Calculated properties

Calculations on B20 OsSi (110) with DFT (r2SCAN) yield a surface energy of 2.41 J/m2.